According to rev-vdW-DF2, Sn(NMe2)4 adsorbed on θ-TaN(0001), with a full layer of NH in the places of the next N (coverage 1.12 per nm², intact) (remark: not checked against measurements; an idealized termination) has an adsorption energy (negative if bound) of -0.77 eV.
At the HSE06 (partly with r²SCAN force constants) + T-matrix and Boltzmann transport level, interstitial Co in 4H-CSi in No. 186 (4H polytype, charge +1, 2 unpaired electrons, no free-carrier scattering, direction-averaged) (remark: the same calculation in r2SCAN missed its lab check on dopants that give free carriers; the defect's scattering is probably a little low; leaves out scattering by the defect's spin or reorientation) shows a defect concentration n$_{d}$ that lowers κ$_{L}$ by 10% at 300 K of 3.4e+18 cm⁻³ and a defect concentration n$_{d}$ that lowers κ$_{L}$ by 50% at 300 K of 6.7e+19 cm⁻³.
According to r²SCAN+rVV10, the band of the umbrella of CH3 bonded to N (mixed with the antisymmetric deformation of CH3 bonded to Si; 2 modes per cell) at the reacting site after the step SiMe3(NMe2) → SiMe3* + NMe2* on Cu(111) with no preadsorbed species (cell area 0.9 nm²) (remark: such values missed their lab check in r2SCAN+rVV10; the product may have lower forms) has a harmonic wave number of the lowest-energy mode in the band of 1419 1/cm and a ν̃_harm of the band's highest-wavenumber component of 1447 1/cm.
At the LAK on r²SCAN geometries level, an In atom (bonded to 6 O; 3.61 Å from the defect) at an O vacancy with one H 3.9 Å away (charge -1; as H on metal; the missing O was bonded to 1 In and 3 Zn; the metals nearest to the vacant site are Zn at 1.5 Å, Zn at 1.7 Å, Zn at 1.8 Å, Zn at 2.6 Å and Zn at 2.9 Å) in a-InZnO (In:Zn = 1:3) (remark: such values missed their lab check, which had only other elements; a learned potential made the glass; metals trap two of the electrons, and in HSE06 such forms are almost never as stable as charge +1) shows a ¹¹⁵In NQCC (C_Q) of 143 MHz.
According to r²SCAN+rVV10//rev-vdW-DF2, Br transfer from adsorbed SiBrI to the Mo/Si-terminated tetragonal MoSi$_{2}$(110) surface to give SiI* and Br* (remark: not checked against measurements) has a reaction energy relative to isolated adsorbed species, without coadsorbate interactions of -0.25 eV.
At the LC-ωPBE-D3(BJ)/SMD//B3LYP-D4 level, the cleavage of the Si-H bond of SiH$_{2}$(CH$_{3}$)-H (a cluster model of hydrogen-rich SiC or SiCO) by OH⁻ in aqueous solution (with 3 extra explicit water molecules and 1 M etchant, via an associative route) (remark: this method missed its lab check) shows a ΔG$_{RC}$ relative to isolated reactants (T = 25 °C) of 28.2 kJ/mol, a ΔG‡(TS1) vs. separated reactants (Si–O formation, 25 °C) of 62.5 kJ/mol, a ΔG of the first intermediate (adduct) vs. separated reactants at 25 °C of 56.7 kJ/mol, a ΔG$_{TS2}$ relative to the free reactants (Si-H breaking, T = 25 °C) of 71.6 kJ/mol, a G$_{rel}$ of intermediate 2 after bond scission and attachment of a new group to the center (25 °C, reference: separated reactants) of 46.5 kJ/mol and a Gibbs energy ΔG of transition state 3 (hydrogen transfer step) with respect to infinitely separated reactants at 25 °C of 46.5 kJ/mol.
At the DD-PBE0 on r²SCAN geometries level, an additional tin atom in an a-C:H matrix with 36 atomic percent hydrogen (energetically preferred site of each cell, arithmetic mean over cells) (remark: not checked against measurements; the glass is a bond-switching model; charge or spin leaves the guest in some cells) shows a (1+/0) level relative to the valence band maximum of 0.63 eV.
According to r²SCAN-D4/SMD//B3LYP-D4, the aqueous cleavage of the Si-O bond of Si(OSiH3)F2-OSiH3 (a cluster model of SiO2) by H3PO4 (2 further explicit waters, etchant at 1 mol/L, an alternative to the lowest path found, associative path) (remark: this method missed its lab check) has a largest free energy barrier at 25 °C measured from the reactants or any preceding minimum of 55.1 kJ/mol.
At the HISS level, an As vacancy in the interface region of Al$_{2}$O$_{3}$ on As-terminated GaAs(001) (9.4 Å into the GaAs from interface 1, the upper As-terminated (001) face of GaAs against Al2O3, at a site bonded to 4 Ga) (remark: one site in one model; the same calculation in HSE06 missed its lab check) shows a U_eff (q = +2) of -0.30 eV, a U_eff (q = +1) of 1.03 eV and a U_eff (q = 0) of -0.09 eV.
According to r²SCAN+rVV10//rev-vdW-DF2, the elementary step Ni(CH$_{2}$CHCH$_{2}$)$_{2}$(ads) → Ni(CH$_{2}$CHCH$_{2}$)(CH$_{2}$CHCH)(ads) + H(ads) on Ni-terminated δ-Ni$_{2}$Si(100) (cell axes b < a < c) at Ni precoverage of 22.9 nm⁻² (surface cell area 1.05 nm²) (remark: the same calculation in rev-vdW-DF2 missed its lab check on clean surfaces' barriers; may include the slab's own magnetism; close to its periodic image, so may depend on the cell's size; an adsorbed state may be short-lived; the program warned about an electronic state) has an E$_{TS}$ − E$_{IS}$, with the adsorbed reactant as initial state of 0.42 eV.
At the r²SCAN molecular dynamics level, a recoiling Sb atom in cubic GaSb in No. 216 ([1 0.08 0.09] recoil in a 144-atom cell at 0 K, 4-fold Ga coordination, launched 55° from the vector to a bonded neighbour, initial line of flight passing 1.6 Å from the Ga atom 4.8 Å ahead) shows a largest single-atom E$_{kin}$ excluding the struck atom, following a recoil of 15.7 eV of 1.4 eV and a largest single-atom E$_{kin}$ excluding the struck atom, following a recoil of 17.2 eV of 2.3 eV.
According to PBEsol ΔSCF on r²SCAN+rVV10 geometries, a C atom (in C2H5O; bonded to 3 H and C) of reacted EtOH (split into C2H5O (on Zr) and H (on O)) on bare monoclinic ZrO2(001) (coverage 0.93 per nm²) (remark: not checked against measurements; the surface is metastable, as it has a lower form; other products may be lower) has a C 1s binding energy shift referenced to gas-phase ethanol (C bonded to 3 H and C) of -0.71 eV.
According to HSE06-D3(BJ)//r²SCAN+rVV10 with a CCSD(T) cluster correction, the etch step (*O)2SiF2 + CHF3(g) → (*O)SiF3 + *OCHF2 (CHF3 breaking the Si-O back bond; once the site has reacted with 1 HF) on SiO$_{2}$ (amorphous, F coverage 4.1 nm⁻²) (cleavage of the 1.60 Å bond of the Si initially coordinated by F at 1.56 and 1.57 Å and O at 1.60 and 1.60 Å, cell area 1.45 nm²) (remark: r2SCAN+rVV10 missed its lab check on barriers; one patch of a glass that a learned potential made; one site of one small amorphous model; the surface is metastable, as it has a lower form) has an activation energy E$_{a}$ with respect to the adsorbed reactant state of 2.83 eV, an E(TS) − E(separated reactants) of 2.54 eV, a backward barrier of 2.87 eV and an effective barrier (largest energy rise from an earlier to a later state along the pathway) of 2.83 eV.
According to rev-vdW-DF2, (OH)_Te in free-standing monolayer GaTe (remark: such values missed their lab check) has a (1+/0) level relative to the valence band maximum of 0.75 eV, a (1+/0) level's depth below the conduction band minimum of 0.71 eV, a Fermi-level position of the +1/0 charge-state transition, with the vacuum level as zero of -4.75 eV, a (0/1−) level relative to the valence band maximum of 1.06 eV, a (0/1−) level's depth below the conduction band minimum of 0.39 eV and a Fermi-level position of the 0/-1 charge-state transition, with the vacuum level as zero of -4.44 eV.
At the PBEsol on r²SCAN geometries level, an extra Y atom in amorphous Ta40W35Si25 (relaxed from the largest voids, mean over sites) (remark: not checked against measurements; a learned potential made the glass) shows an incorporation energy with respect to bulk Y of 2.10 eV.
At the r²SCAN level, Cl solute at the fcc Rh Σ3 (111)[1$\bar{1}$0] STGB (coherent twin) (Rh-site substitution, solute areal density 3.2 nm⁻²) shows a minimum Cl–Rh separation of 2.34 Å, a Q$_{Bader}$ of solute Cl of -0.41 e and a normal expansion relative to the clean grain boundary of 0.08 Å.
At the r²SCAN level, Mn on Sc's site in cubic Sc2O3 in Ia-3 (on the 8a site with 6 O neighbours at a mean 2.12 Å) shows an unpaired-spin count for q = +1 of 3, an unpaired-spin count for q = 0 of 4, an unpaired-spin count for q = -1 of 5, a Mn local moment for q = +1 (PAW sphere) of 2.90 μB, a Mn local moment for q = 0 (PAW sphere) of 3.73 μB and a Mn local moment for q = -1 (PAW sphere) of 4.49 μB.
According to r²SCAN-D4//ωB97X-D3(BJ), gaseous Fe(CO)3(thf) (name: tricarbonyl(tetrahydrofuran)iron) (remark: not checked against measurements) has a vertical ionisation energy (VIE) of 7.34 eV, a VEA of 0.47 eV, an adiabatic EA of 1.15 eV and a vertical electron detachment energy of the anion of 1.56 eV.
At the r²SCAN+rVV10 level, one adsorbed Ta atom on the bare (100) surface of MgO (remark: this method missed its lab check on metal adatoms; functionals disagree on its spin) shows a ΔE$_{ads}$ from the free atom (negative = exothermic) of -1.940 eV.
According to LDA on r²SCAN+rVV10 geometries, a t-Hf$_{0.5}$Zr$_{0.5}$O$_{2}$ (101) slab in vacuum (P42/nmc, 6 cation layers) (indexed on a 3.6 × 3.6 × 5.2 Å cell, Hf and Zr in alternate planes, with 2 H2O taken up on each face, doped with 2 N for O and 1 O vacancy per 45 Å² cell, dopants in the outermost cation layer at the face with the higher vacuum level before doping) (remark: the same calculation in r2SCAN+rVV10 missed its lab check) has a seg. energy w.r.t. film centre (negative = favourable) of -1.184 eV per N.
At the ωB97M-V/SMD//B3LYP-D4 with no outer waters level, the aqueous conversion of [Cu(C3H5O3)(H2O)2] (distorted T-shaped, singlet, ligand bound by 1 carboxyl O, protonated at alcohol O) to [Cu(C3H5O3)(H2O)] (T-shaped, singlet, ligand bound by 1 alcohol OH and 1 carboxyl O, protonated at coordinated alcohol O) (balanced by liquid water; ligand, in any protonation state: L-lactate) (remark: not checked against measurements) shows a standard Gibbs free energy change at 25 °C of -1.3 kJ/mol.
At the r²SCAN level, substitutional Zn on the W site in amorphous W$_{36}$Si$_{14}$N$_{50}$ (site average) (remark: not checked against measurements; a learned potential made the glass; the glass settled further at some sites; only 2 sites gave a value; sites were chosen for an easy hop of the host's atom) shows an E$_{m}$ (hop into adjacent W vacancy) of 0.51 eV.
According to PBEsol, Y- and W-codoped o-Hf$_{0.5}$Zr$_{0.5}$O$_{2}$ (Pca2₁), Y at 12.5% and W at 6.25% of the cation sublattice (0 GPa, one Hf$_{13}$Zr$_{13}$Y$_{4}$W$_{2}$O$_{64}$ quasirandom supercell, spatially uniform +P to −P switching, cross-plane oxygen motion through Pbcm) (remark: not checked against measurements) has a polarisation switching barrier of 162.5 meV per formula unit, an energy of the switched state referenced to the as-built state, dopants staying on the same sites of 3.0 meV per formula unit and a ½ΔP on switching, c-axis component of 70.4 μC/cm².
According to LDA, polar orthorhombic HfO$_{2}$ (space group 29) with cation-site La at 6.25% and compensating O vacancies on 1.56% of the O sublattice (uniform switching with polar-spacer interchange, (111) film, ε$_{biax}$ = -3%, one quasirandom Hf$_{30}$La$_{2}$O$_{63}$ cell) (remark: the same calculation in r2SCAN+rVV10 missed its lab check; real films switch at far lower fields) has an intrinsic switching field from the maximum slope of the energy path, forward of 9.1 MV/cm and an E$_{c}$ (intrinsic, max. path slope, backward) of 6.6 MV/cm.